* In2Cu2Co (P3m1, no. 156): PBEsol ΔH_f 0.1 eV per atom
* RhPTe (P213, no. 198): PBEsol calculated band gap E_g 0.6 eV
* SrN6 (Fddd, no. 70), at 5 GPa: HSE06 volume 14 Å³/atom
* BaZnO2 (Cmcm), +2% biaxial strain in the (010) plane: DD-r²SCANH calculated minimum vertical band gap 4.814 eV
* MnO (Cmc21, no. 36), -2% biaxial strain in the (001) plane: r²SCAN0 net magnetization 0.0 μB per atom
* Cu3Sb (P63/mmc, no. 194): AM05 density of electronic states g(E) within roughly 0.2 eV on either side of the Fermi level 0.273 states/eV per atom
* Zr4In3 (P6/mmm): MS0 ΔH_f -0.4 eV per atom
* Al3Pt (P63/mmc, no. 194): r2SCAN volume 16 Å³/atom
* HgCs2GeSe4 (I-42m, no. 121): AM05 volume 33 Å³/atom
* W2Sc3Se (Immm, no. 71): PET-OMAD-S (machine-learned potential) lowest zone-center optical phonon frequency (negative if imaginary) -120.5 cm⁻¹
* ordered AlTlS0.5Se1.5 (P3m1, no. 156), -3% biaxial strain in the (0001) plane, other dimensions held: r2SCAN E_strained − E_unstrained 19.50 meV atom⁻¹, mean in-plane stress (negative in compression) -4.824 GPa
* AuFeF6 (R-3, no. 148), +1.6% biaxial strain in the (10-10) plane: r²SCAN+rVV10 maximum spin magnetic moment on a single atom 4.003 Bohr magnetons, E_strained − E_unstrained 1.443 meV atom⁻¹, mean in-plane stress (negative in compression) 1.144 GPa
* AgAlSe2 (P42/m): evGW@r²SCAN calculated band gap E_g 4.4 eV [expt.: AgAlSe2 (chalcopyrite, I-42d): band gap = 2.55 eV]
* ordered Cd0.75Hg0.25S0.75Te0.25 (P3m1, no. 156): Stillinger-Weber (force field) C44 27.04 GPa, Poisson's ratio (Voigt–Reuss–Hill average) 0.284, v_L (polycrystal) 4.047 km s⁻¹, polycrystalline transverse sound velocity 2.223 km s⁻¹, elastic Debye temperature θ_D 246.1 K
* Hf2YN3 (P-3m1, no. 164), +2% uniaxial strain along [0001]: r2SCAN density of electronic states g(E) within roughly 0.2 eV on either side of the Fermi level 0.250 states/eV per atom, E_strained − E_unstrained 5.722 meV atom⁻¹, tension-positive uniaxial stress 7.336 GPa
* ordered SnS1.5Se0.5 (Pm, no. 6): r²SCAN+rVV10 a 6.049 angstrom, lattice parameter b 3.703 angstrom, c-axis lattice parameter 6.408 angstrom, D_calc 4.773 g/cc, mean distance to the closest neighbouring atom 2.595 angstrom, angle between the a and c axes of the conventional cell 90.04 deg